First-principles data

crystal	space group	system	theory	remark	result
polar Pca2₁ phase of ZrO₂ with 6.25 cat.% Lu and compensating vacancies on 1.56% of O sites	-	coherent with the (001) plane of the polar phase at 0% biaxial strain, in its own most stable orientation, one SQS supercell (Zr₃₀Lu₂O₆₃)	r2SCAN+rVV10	not checked against measurements	min(a_pc, b_pc, c_pc) 5.071 Å; intermediate axis length of the pseudocubic unit cell 5.106 Å; length of the longest pseudocubic cell edge 5.274 Å
Mg1 O1	#225	Li on the Mg site paired with Li on the Mg site, charge -1, spin 1/2, about C2v symmetry, nucleus: Mg with 6 O at 2.06 to 2.14 Å, 4.78 Å from the atom with the most spin, mean of 2 alike	HSE06	HSE06, which gave the structure, may spread the hole too far; the isotropic part lacks core polarization	²⁵Mg HFC principal component A_ii (smallest in magnitude) 0.20 MHz; ²⁵Mg A-tensor eigenvalue ranked second by absolute value 0.50 MHz; ²⁵Mg HFC principal component A_ii (largest in magnitude) 0.51 MHz
the reaction HCOOH* → COOH* + H* on Rh(211) precovered with 5.6 Cl per nm²	-	1.07 nm² cell	rev-vdW-DF2	this method missed its lab check on clean surfaces' barriers; the layer rearranges into a higher form than its reference, and a lower one may exist; the barrier may be too high, as the path starts above the reactants' lowest state	reverse activation barrier from the separately adsorbed products 0.69 eV
amorphous In-Ga mixed oxide with a molar In-to-Ga ratio of 1:2	-	In atom (bonded to 6 O; 3.35 Å from the defect) at an O vacancy (charge 0; the missing O was bonded to 1 In and 2 Ga; nearest metals Ga at 1.5 Å, In at 1.5 Å, Ga at 2.5 Å, Ga at 3.3 Å and In at 3.4 Å)	r²SCAN	such values missed their lab check, which had only other elements; a learned potential made the glass	¹¹⁵In C_Q 221 MHz; EFG asymmetry parameter η 0.46
HfO₂:(Gd,F) in the polar Pca2₁ phase, 12.5% cation-site Gd and 6.25% anion-site F	-	zero stress, single Hf₂₈Gd₄O₆₀F₄ SQS, single domain, axis 1 ∥ long axis, axis 3 ∥ P (fluorite reference)	HSE06	not checked against measurements	piezoelectric coefficient e33 -1.07 C/m²; piezoelectric coefficient e31 -1.38 C/m²; piezoelectric coefficient e32 -1.11 C/m²; piezoelectric coefficient e15 -0.22 C/m²; piezoelectric coefficient e24 0.55 C/m²
B2 Zr1	#191	(101̄0)-oriented surface, AlB₂-type structure, 16.5 Å thick slab, stepped surface, 3.17 × 7.10 Å cell, B atom 2.41 Å below the topmost atom	r²SCAN	r2SCAN probably overstates the clean faces' magnetism	QTAIM atomic charge -0.82 e; nearest-neighbor B-B distance 1.823 Å; magnetic moment on the atom 0.00 μB
V_O near the nitrided SiO₂/polar-face 4H-SiC interface	-	0.4 Å into the amorphous SiO2 from interface 1, the Si face, (0001), of 4H-SiC against nitrided SiO2, total charge 0, reaction: Si-Si + HCl → Si-Cl + H-Si	HISS	one path at one site in one model; may include a change elsewhere in the stack; not checked against measurements	E_a,fwd 0.93 eV; reverse activation energy 2.10 eV; ΔE = E_final − E_initial -1.17 eV
orthorhombic Sb2Se3	Pnma	Cu on Sb's site, on the 4c site with 5 Se neighbours at a mean 2.84 Å	r2SCAN+rVV10	the spin is unsure	number of unpaired electrons (q = +2) 0.0; number of unpaired electrons (q = 0) 0.0; number of unpaired electrons (q = -1) 1; number of unpaired electrons (q = -2) 0.0
bilayer of α-In2Se3-type Al2Te3 (fourfold side up) on α-In2Se3-type Al2Te3 (fourfold side down) in AbBcA CaBbC stacking	-	anion positions in capital letters, lowest atomic plane first	HSE06-D3(BJ) on r2SCAN+rVV10 geometries	not checked against measurements; sensitive to the layer spacing, which this method didn't relax	energy relative to AbBcA BcAaB stacking 16.47 meV per unit cell
α-quartz SiO₂	-	Hf on the Si site paired with a Cu interstitial, charge +2, spin 1/2, about C1 symmetry, nucleus: O with 1 Si at 1.67 Å, 1 Cu at 1.89 Å and 1 Hf at 2.02 Å, 1.89 Å from the atom with the most spin	HSE06	-	¹⁷O A_iso -29.7 MHz; uniaxial hyperfine constant b of the oxygen-17 nucleus (A∥ = a + 2b) -12.3 MHz; oxygen-17 quadrupole coupling constant (QCC) 4.40 MHz; EFG asymmetry parameter η 0.38; local spin population from Voronoi analysis 0.065 electrons; s-projected spin magnetization within the atom's PAW sphere 0.004 electrons
F-decorated V_N near the interface between Si₃N₄ and the polar GaN surfaces	-	a-Si₃N₄/GaN(0001) Ga-face, interface 1, 3.4 Å into the a-Si₃N₄	HISS	one site in one model; not checked against measurements	energy gain on capture of a free F atom (positive if bound) without change of the charge state 0 5.76 eV; E_b vs. free F atom (E_F = E_V of GaN, positive when bound) 7.59 eV; F removal energy referenced to the free atom at E_F = (E_c + E_v)/2 of GaN (positive if bound) 5.56 eV; BE w.r.t. free F atom (positive = bound, E_F at GaN CB edge) 5.38 eV
amorphous mixed oxide of indium, gallium and zinc in the atomic proportions 1:3:2	-	O atom (bonded to 2 Ga and 1 Zn; 3.67 Å from the defect) at interstitial H (charge -1; as a hydroxyl; nearest metals Zn at 2.6 Å, Zn at 2.7 Å, Ga at 2.7 Å, In at 2.8 Å and Ga at 2.9 Å)	r²SCAN	not checked against measurements; a learned potential made the glass; metals trap two of the electrons, and in HSE06 such forms are almost never as stable as charge +1; without the cell's charged background, about 0.2 eV higher per unit of positive charge; with the core hole its sign may differ	O 1s binding energy shift without final-state effects, relative to the O average in the defect-free film 0.02 eV; O 1s binding energy shift without final-state effects, relative to the same atom in the absence of the defect 0.06 eV
bare hexagonal La2O3(0001)	-	surface O atom (bonded to 2 La, and to Mo of the adsorbate; 1.0 Å above the adsorbate-free surface's top heavy atom) beside intact adsorbed MoF6, coverage 0.83 per nm²	r2SCAN+rVV10	partly dissociated, with a bond stretched by over 18%; at best metastable, as a reacted form is lower; a bond of the surface opens	minimum bond distance r_min(O–La) 2.62 Å; longest O–La bond length 2.70 Å; length of the O-Mo bond to the adsorbed species 1.74 Å
gaseous InH3(AsH3)	-	name: (arsine)trihydridoindium	PBE0-D3(BJ)//ωB97X-D3(BJ)	not checked against measurements	adiabatic electron affinity EA_ad (anion undergoes rearrangement) 0.65 eV; vertical detachment energy of the rearranged anion 2.40 eV
amorphous In-Ga oxide (In:Ga = 2:1)	-	O atom (neighbours Ga at 1.90 Å (which has 5 O), In at 2.03 Å (4 O), In at 2.04 Å (5 O)), defect-free, quenched sample 1, 1 eV broadening, energy scale calibrated to ZnO's measured peak	LAK with a full core hole on r2SCAN geometries	such values missed their lab check; a learned potential made the glass	oxygen K-edge XAS onset (0.25 Mb cross-section threshold) 531.79 eV; E_centroid (O K-edge XAS, 528–548 eV) 538.83 eV; energy of the 1st of 5 peaks in the oxygen K-edge X-ray absorption spectrum 533.1 eV; photon energy of O K-edge absorption peak 2 of 5 535.3 eV; energy of the 3rd of 5 peaks in the O K-edge XAS spectrum 538.0 eV; energy of the 4th of 5 peaks in the oxygen K-edge X-ray absorption spectrum 541.5 eV
V_O–2F complex near the a-Al₂O₃/β-Ga₂O₃(2̄01) interface	-	0.7 Å into the a-Al₂O₃ from interface 2	HSE06	one site in one model; this method missed its lab check	A_iso(17O) of the atom with the highest spin population, q = +1 -55.4 MHz